(101)-oriented BaRh2B2 surface [I4/mmm], B-terminated, with Rh beneath by DFT-r2SCAN -> surface energy 1.49 J/m²
(100)-oriented θ-copper dialuminide surface [I4/mcm], terminated by half a layer of Cu, with Al beneath by DFT-r2SCAN -> surface energy 1.50 J/m²
(010)-oriented bismuth niobate surface [Cmc2_1], O-terminated, with Bi beneath by DFT-r2SCAN -> surface energy 0.72 J/m²
(101)-oriented MgPd5Te surface [P4/mmm], terminated by half a layer of Pd, with Pd and Pd beneath by DFT-r2SCAN -> surface energy 1.28 J/m²
(101)-oriented Fe5B3 surface [I4/mcm], terminated by half a layer of B, with Fe, B and Fe beneath by DFT-r2SCAN -> surface energy 2.80 J/m²
(11-20)-oriented Nd3CuSnS7 surface [P6_3], terminated by half a layer of Cu2Sn2S2, with 2 S beneath by DFT-r2SCAN -> surface energy 0.89 J/m²
(112)-oriented Pd5InAs surface [P4/mmm], terminated by 2 Pd, with PdInAs beneath by DFT-r2SCAN -> surface energy 1.27 J/m²
(001)-oriented Ba2In5P5 surface [Pnma], P-terminated, with In beneath by r2SCAN+rVV10 -> surface energy 0.87 J/m²
CaPdPtGe2 [P4/nmm], (100) surface, ending in CaPdPtGe2 over CaPdPtGe2 by DFT-r2SCAN -> surface energy 0.98 J/m²
(110)-oriented Na5MnO4 surface [Pmn2_1], Na-terminated, with Na and O beneath by r2SCAN+U -> surface energy 0.85 J/m²
(010)-oriented NpPt surface [Cmcm], Np-terminated, with Pt beneath by DFT-r2SCAN -> surface energy 1.04 J/m²
ThSb [Fm-3m], (111) surface, ending in half a plane of Th over Sb by r2SCAN+rVV10 -> surface energy 1.65 J/m²
(110)-oriented NaCl-type neptunium monophosphide surface, NpP-terminated, with NpP beneath by DFT-r2SCAN -> surface energy 1.52 J/m²
(100)-oriented BaLa2S4 surface [Pnma], Ba-terminated, with S beneath by r2SCAN+rVV10 -> surface energy 0.79 J/m²
(101)-oriented La2Mn2O3Se2 surface [I4/mmm], terminated by half a layer of MnO, with La beneath by DFT-r2SCAN -> surface energy 0.90 J/m²
(210)-oriented magnesium indium oxide surface [P4_122], terminated by half a layer of Mg2O4, with MgIn3O4 beneath by DFT-r2SCAN -> surface energy 1.51 J/m²